Calculated properties

Compound, Space group, System, Theory, Remark, Average volume per atom [A^3/atom]
Zn2AgAu2Ca, No. 164, -3% equibiaxial strain in (0001), HSE06 hybrid DFT, -, 19
ordered ZnS0.25Se0.75, No. 156, -0.5% equibiaxial strain in (0001), HSE06 hybrid DFT, -, 22
GaAlB3N5, R3m, at 5 GPa, HSE06 hybrid DFT, -, 8
SnLiAs, No. 186, -, PET-OMAD-S (machine-learned potential), doubtful: it relaxed to a cell whose proportions differ from the given one's by over 8%, 21